Calculated properties

## AgIn3As2S2 in P-4m2
r2SCAN + spin-orbit coupling results
remark: The undoped crystal's own electrons and holes change the coefficient by 10 μV/K or more up to 10¹⁸ per cm³ at 300 K, up to 10¹⁹ at 600 K and up to 10²⁰ at 900 K, and the second set's often at heavier doping and lower temperature too. Those values, of which some even have their sign reversed, hang on the gap, and on giving electrons and holes the same relaxation time. r2SCAN usually makes a gap too narrow. HSE06 gives these bands a gap of 0.66 eV
undoped conductivity over relaxation time (a, 300 K): 0.031 ×10¹⁸ per Ω m s
undoped conductivity over relaxation time (a, 600 K): 0.52 ×10¹⁸ per Ω m s
undoped conductivity over relaxation time (a, 900 K): 1.6 ×10¹⁸ per Ω m s
undoped conductivity over relaxation time (c, 300 K): 0.021 ×10¹⁸ per Ω m s
undoped conductivity over relaxation time (c, 600 K): 0.37 ×10¹⁸ per Ω m s
undoped conductivity over relaxation time (c, 900 K): 1.1 ×10¹⁸ per Ω m s

## Hg2GeO4 in Fddd
r2SCAN + spin-orbit coupling results
remark: The undoped crystal's own electrons and holes change the coefficient by 10 μV/K or more up to 10¹⁸ per cm³ at 900 K, and the second set's often at heavier doping and lower temperature too. Those values hang on the gap, and on giving electrons and holes the same relaxation time. r2SCAN usually makes a gap too narrow. HSE06 gives these bands a gap of 2.47 eV
undoped conductivity over relaxation time (a, 900 K): 0.00093 ×10¹⁸ per Ω m s
undoped conductivity over relaxation time (b, 900 K): 0.00074 ×10¹⁸ per Ω m s
undoped conductivity over relaxation time (c, 900 K): 0.0019 ×10¹⁸ per Ω m s

## Bi2O2S in I4/mmm
HSE06 + spin-orbit coupling results
undoped conductivity over relaxation time (a, 900 K): 0.012 ×10¹⁸ per Ω m s
undoped conductivity over relaxation time (c, 900 K): 0.0034 ×10¹⁸ per Ω m s

## Ag2MgSnSe4 in I-42m
r2SCAN + spin-orbit coupling results
remark: The undoped crystal's own electrons and holes change the coefficient by 10 μV/K or more up to 10¹⁸ per cm³ at 600 K and up to 10¹⁹ at 900 K, and the second set's often at heavier doping and lower temperature too. Those values, of which some even have their sign reversed, hang on the gap, and on giving electrons and holes the same relaxation time. r2SCAN usually makes a gap too narrow. HSE06 gives these bands a gap of 0.97 eV
undoped conductivity over relaxation time (300 K): 0.00027 ×10¹⁸ per Ω m s
undoped conductivity over relaxation time (600 K): 0.058 ×10¹⁸ per Ω m s
undoped conductivity over relaxation time (900 K): 0.45 ×10¹⁸ per Ω m s

## BaPdS2 in Cmcm
r2SCAN + spin-orbit coupling results
remark: The undoped crystal's own electrons and holes change the coefficient by 10 μV/K or more up to 10¹⁸ per cm³ at 300 K, up to 10¹⁹ at 600 K and up to 10²⁰ at 900 K, and the second set's often at heavier doping and lower temperature too. Those values, of which some even have their sign reversed, hang on the gap, and on giving electrons and holes the same relaxation time. r2SCAN usually makes a gap too narrow. HSE06 gives these bands a gap of 1.19 eV
undoped conductivity over relaxation time (a, 300 K): 0.0041 ×10¹⁸ per Ω m s
undoped conductivity over relaxation time (a, 600 K): 0.24 ×10¹⁸ per Ω m s
undoped conductivity over relaxation time (a, 900 K): 1.3 ×10¹⁸ per Ω m s
undoped conductivity over relaxation time (b, 300 K): 0.0030 ×10¹⁸ per Ω m s
undoped conductivity over relaxation time (b, 600 K): 0.16 ×10¹⁸ per Ω m s
undoped conductivity over relaxation time (b, 900 K): 0.67 ×10¹⁸ per Ω m s